Calculated properties

crystal	space group	method	pressure shift rate of the highest-frequency vibrational mode [cm-1/GPa]	mode Grüneisen parameter γ of the highest optical phonon	lowest mode Grüneisen constant from 50 cm-1 upwards	B0 [GPa]
half-Heusler MgPtSb	No. 216	r2SCAN	4.5	1.96	1.96	105